With HSE06 ΔSCF on r2SCAN geometries, we obtain for a Ca-for-Hf substitution adjacent to a Sn-for-Hf substitution (Ca_Hf–Sn_Hf) in monoclinic hafnium oxide (charge -2, atom: O with 1 Sn at 1.97 Å, 1 Hf at 2.04 Å and 1 Ca at 2.23 Å, 2.0 Å from the defect) (remark: such values missed their lab check) a core-level O 1s binding-energy shift (relative to the same site in the perfect crystal) of -0.88 eV and a core-level O 1s binding-energy shift (relative to the mean over O's sites in the perfect crystal) of -1.14 eV.